DFT results

Crystal & Symmetry & Case & Functional & Remark & Electron affinity (EA) [eV] & expt. \\
\hline
(010) Sc$_{2}$InN$_{3}$ surface & Immm, No. 71 & d$_{slab}$ = 4.5 Å & PBE & - & 2.41 & - \\
BiSbTe$_{3}$ & - & 2D form & HSE06 & - & 4.40 & - \\
chalcostibite CuSbS2 & Pnma & (010) surface, 7.7 Å film & PBE+D3 & - & 4.34 & CuSbS2 (Pnma): electron affinity = 3.43 eV (XPS) \\
AgP$_{2}$BiSe$_{6}$ & R$\bar{3}$, No. 148 & 2D form, layer number N = 1 & LDA & doubtful & 4.37 & - \\
CsCNS & - & (100)-cut slab, ~8 Å thick & RPBE+D3 & - & 1.36 & - \\
WMoSe$_{4}$ & Pmma, No. 51 & 2D form, number of layers: 3 & PBE+D3(BJ) & - & 3.97 & - \\
(100) BaHCl surface & P4/nmm, No. 129 & d$_{slab}$ = 4.4 Å & rSCAN & - & 1.53 & - \\
CdHgBe2S4 & P3m1 & (11-20) surface, 3.7 Å film & PBE+D3(BJ) & - & 3.26 & - \\
(10$\bar{1}$0) wurtzite SiC surface & - & hydrogen-terminated film, 10.7 Å thick & HSE06@PBE & - & 1.80 & - \\
(100) HfZrO$_{4}$ surface & I$\bar{4}$m2, No. 119 & d$_{slab}$ = 4.0 Å & PBE & - & 2.80 & - \\
(110) ScAlN$_{2}$ surface & P4/mmm, No. 123 & d$_{slab}$ = 8.5 Å & LDA & - & 2.64 & - \\
(11$\bar{2}$0) Al$_{4}$P$_{2}$AsSb surface & R3m, No. 160 & d$_{slab}$ = 10.1 Å & HSE06 & - & 4.35 & - \\